compound & space group & theory & calculated E_gap [eV] \\
\hline
Rb2TeS & Pnma, orthorhombic & r²SCAN & 2.13 \\